Calculated properties

We ran HSE06 on ordered In0.5Al0.5S (#8) and found that its calculated minimum direct band gap is 1.551 eV.